Calculated properties

HfV2MgO6 [R3], neutral vacancy on the vanadium sublattice (site 1 of 2), 40-atom host supercell by r2SCAN+D3(BJ)-ATM -> net spin magnetic moment per cell 11 Bohr magnetons, maximum spin magnetic moment on a single atom 1.593 Bohr magnetons
MnCrO4 [Cmcm], substitutional indium on the chromium site, 1 out of 6 by GGA-PBEsol (remark: not the ground state; doubtful: the moment doesn't fit the electron count, so bands are partly filled on this k-mesh) -> net spin magnetic moment per cell 26.79 Bohr magnetons, maximum spin magnetic moment on a single atom 3.395 Bohr magnetons
PtPdNi2 [P4/mmm], neutral Ni vacancy, 32-atom cell by r2SCAN meta-GGA (remark: doubtful) -> net spin magnetic moment per cell 18.22 Bohr magnetons
TiHf2GeO8 [Pmmm], substitutional niobium on the titanium site, 1 out of 4 by r2SCAN meta-GGA (remark: doubtful: the moment doesn't fit the electron count, so bands are partly filled on this k-mesh) -> net spin magnetic moment per cell 0.865 Bohr magnetons, maximum spin magnetic moment on a single atom 0.254 Bohr magnetons